Simulation summary

formula, space group, case, theory, remark, lowest plasmon excitation energy (polarization-averaged or polarized along the best-conducting direction) [eV]
In3TaSe2, P-6m2, "wavelength: 633, thickness: 10", "PBEsol, for the best-conducting or the mean polarisation", -, 13.88
SrHg3, P63/mmc, -, "r2SCAN, for the best-conducting or the mean polarisation", -, 6.67
AcBiTe4, P4/nmm, -, "r2SCAN+rVV10, for the best-conducting or the mean polarisation", -, 15.47
TiSF, Pmmn, -, "r2SCAN, for the best-conducting or the mean polarisation", -, 2.47
Heusler CuAuZn2, -, -, "r2SCAN, for the best-conducting or the mean polarisation", -, 12.99
YRh3Si2, Imma, -, "r2SCAN+rVV10, for the best-conducting or the mean polarisation", -, 19.34
PdGaAl, Pnma, "wavelength: 633, thickness: 10", "PBEsol, for the best-conducting or the mean polarisation", -, 15.85
ScIrSi, Pnma, -, "r2SCAN, for the best-conducting or the mean polarisation", -, 19.68
ThNi2Si2, I4/mmm, -, "r2SCAN, for the best-conducting or the mean polarisation", above a zero of ε1 at 1.60 eV that is too damped to count, 16.43
BaTh4P5, R-3m, -, "r2SCAN, for the best-conducting or the mean polarisation", -, 1.36
ThReN3, R-3c, -, "r2SCAN+rVV10, for the best-conducting or the mean polarisation", -, 14.44
SrCdC4, Fmmm, "wavelength: 450, thickness: 10", "r2SCAN, for the best-conducting or the mean polarisation", above a zero of ε1 at 3.66 eV that is too damped to count, 7.07